Q: What does r2SCAN give for defect complex of an oxygen vacancy and an added hydrogen atom near the a-Al$_2$O$_3$/a-In$_3$GaZn$_2$O$_8$ heterointerface (2.6 Å into the amorphous In3GaZn2O8 from interface 1) (remark: one site in one model; the defect moves or rebonds away from this site; a lower structure may be missing; the passivant doesn't stay bonded at the defect; includes a wider rearrangement of the stack; its depth differs with its charge; not checked against measurements)?
A: The hydrogen binding energy (positive when bound, relative to the free atom) for E$_F$ at the top of the valence band of amorphous In$_3$GaZn$_2$O$_8$ is 4.84 eV, the H binding energy with E$_F$ at midgap of a-In$_3$GaZn$_2$O$_8$ (free-atom reference, positive = bound) is 4.25 eV and the energy gain on capture of a free H atom (positive if bound), Fermi level at the a-In$_3$GaZn$_2$O$_8$ conduction band minimum is 3.66 eV.

Q: What does HISS give for Ti substituting for Ga, with H added, near the a-HfO$_2$/a-InGa$_3$Zn$_2$O$_8$ interface (3.0 Å into the amorphous InGa3Zn2O8 from interface 1) (remark: one site in one model; includes a wider rearrangement of the stack; not checked against measurements)?
A: The hydrogen binding energy (positive when bound, relative to the free atom) for E$_F$ at the top of the valence band of amorphous InGa$_3$Zn$_2$O$_8$ is 6.41 eV, the H binding energy with E$_F$ at midgap of a-InGa$_3$Zn$_2$O$_8$ (free-atom reference, positive = bound) is 4.51 eV and the energy gain on capture of a free H atom (positive if bound), Fermi level at the a-InGa$_3$Zn$_2$O$_8$ conduction band minimum is 2.60 eV.

Task: estimate the HSE06 result for defect complex of an oxygen vacancy and an added hydrogen atom near the a-SiO$_2$/a-InGaZnO$_4$ heterointerface (model 2) (6.6 Å into the amorphous InGaZnO4 from interface 1) (remark: one site in one model; the passivant doesn't stay bonded at the defect; not checked against measurements).
Answer: energy gain on capture of a free H atom (positive if bound) without change of the charge state +1 3.84 eV

Task: estimate the HISS result for a near-interfacial (V_O + H) defect in the a-Al$_2$O$_3$/bixbyite In$_2$O$_3$(001) heterostructure (5.2 Å into the amorphous Al2O3 from interface 1) (remark: one site in one model; the defect moves or rebonds away from this site; includes a wider rearrangement of the stack; not checked against measurements).
Answer: energy gain on capture of a free H atom (positive if bound) without change of the charge state +1 3.59 eV

Task: estimate the HISS result for a Ga vacancy with added H near the interface of amorphous Al2O3 on amorphous InGa3Zn2O8 (2.2 Å into the amorphous InGa3Zn2O8 from interface 1) (remark: one site in one model; not checked against measurements).
Answer: energy gain on capture of a free H atom (positive if bound) without change of the charge state +2 5.12 eV and hydrogen binding energy (positive when bound, relative to the free atom) for E$_F$ at the top of the valence band of amorphous InGa$_3$Zn$_2$O$_8$ 5.12 eV

Task: estimate the r2SCAN result for a Si vacancy with added H near the interface of SiO2 on the polar faces of 4H-SiC (3.2 Å into the 4H-SiC from interface 1, the Si face, (0001), of 4H-SiC against SiO2) (remark: one site in one model; the defect moves or rebonds away from this site; not checked against measurements).
Answer: energy gain on capture of a free H atom (positive if bound) without change of the charge state +2 2.32 eV, energy gain on capture of a free H atom (positive if bound) without change of the charge state +1 3.41 eV and energy gained on binding a free H atom with the Fermi level at the top of the 4H-SiC valence band 2.62 eV

Task: estimate the r2SCAN result for a Si vacancy with added H near the interface of SiO2 on Si(001) (model 3) (3.4 Å into the Si from interface 1) (remark: one site in one model; includes a wider rearrangement of the stack; not checked against measurements).
Answer: energy gain on capture of a free H atom (positive if bound) without change of the charge state -1 3.13 eV, energy gain on capture of a free H atom (positive if bound) without change of the charge state -2 2.95 eV and BE relative to gas-phase atomic H (E$_C$ − E$_F$ = 0 in Si, positive = favorable binding) 3.13 eV

Q: What does r2SCAN give for defect complex of an oxygen vacancy and an added hydrogen atom near the a-Al$_2$O$_3$/a-InGaZnO$_4$ heterointerface (6.6 Å into the amorphous InGaZnO4 from interface 2) (remark: one site in one model; a lower structure may be missing; the passivant doesn't stay bonded at the defect; includes a wider rearrangement of the stack; not checked against measurements)?
A: The energy gain on capture of a free H atom (positive if bound) without change of the charge state +2 is 1.92 eV, the hydrogen binding energy (positive when bound, relative to the free atom) for E$_F$ at the top of the valence band of amorphous InGaZnO$_4$ is 4.59 eV, the H binding energy with E$_F$ at midgap of a-InGaZnO$_4$ (free-atom reference, positive = bound) is 3.83 eV and the energy gain on capture of a free H atom (positive if bound), Fermi level at the a-InGaZnO$_4$ conduction band minimum is 3.08 eV.

Task: estimate the r2SCAN result for defect complex of an oxygen vacancy and an added hydrogen atom near the a-HfO$_2$/a-SiO$_2$ heterointerface (0.3 Å into the amorphous HfO2 from interface 1) (remark: one site in one model; a lower structure may be missing; the passivant doesn't stay bonded at the defect; includes a wider rearrangement of the stack; not checked against measurements).
Answer: energy gain on capture of a free H atom (positive if bound) without change of the charge state +2 -0.39 eV and hydrogen binding energy (positive when bound, relative to the free atom) for E$_F$ at the top of the valence band of amorphous HfO$_2$ 4.29 eV

Q: What does HISS give for Ga substituting for In, with H added, near the a-HfO$_2$/a-In$_2$O$_3$ interface (3.1 Å into the amorphous In2O3 from interface 1) (remark: one site in one model; not checked against measurements)?
A: The energy gain on capture of a free H atom (positive if bound) without change of the charge state +2 is 3.55 eV, the energy gain on capture of a free H atom (positive if bound) without change of the charge state +1 is 4.97 eV, the hydrogen binding energy (positive when bound, relative to the free atom) for E$_F$ at the top of the valence band of amorphous In$_2$O$_3$ is 6.20 eV, the H binding energy with E$_F$ at midgap of a-In$_2$O$_3$ (free-atom reference, positive = bound) is 4.72 eV and the energy gain on capture of a free H atom (positive if bound), Fermi level at the a-In$_2$O$_3$ conduction band minimum is 3.42 eV.

Q: What does HSE06 give for an N DB (two Si backbonds) + H near the Si$_2$N$_2$O/Si(001) interface (4.7 Å into the amorphous Si2N2O from interface 2) (remark: one site in one model; a lower structure may be missing; not checked against measurements)?
A: The energy gain on capture of a free H atom (positive if bound) without change of the charge state 0 is 5.13 eV, the hydrogen binding energy referenced to the free atom for a Fermi level at the silicon valence band edge (positive when bound) is 4.79 eV, the binding energy relative to an isolated H atom with the Fermi level at Si midgap (positive = bound) is 4.23 eV and the BE relative to gas-phase atomic H (E$_C$ − E$_F$ = 0 in Si, positive = favorable binding) is 3.67 eV.

Q: What does HISS give for an O vacancy with added H near the interface of amorphous Al2O3 on amorphous InGaZn4O7 (0.7 Å into the amorphous Al2O3 from interface 1) (remark: one site in one model; includes a wider rearrangement of the stack; a lower structure may be missing; the passivant doesn't stay bonded at the defect; its depth differs with its charge; not checked against measurements)?
A: The energy gain on capture of a free H atom (positive if bound) without change of the charge state +2 is 0.80 eV, the hydrogen binding energy (positive when bound, relative to the free atom) for E$_F$ at the top of the valence band of amorphous InGaZn$_4$O$_7$ is 6.11 eV, the H binding energy with E$_F$ at midgap of a-InGaZn$_4$O$_7$ (free-atom reference, positive = bound) is 4.41 eV and the energy gain on capture of a free H atom (positive if bound), Fermi level at the a-InGaZn$_4$O$_7$ conduction band minimum is 2.71 eV.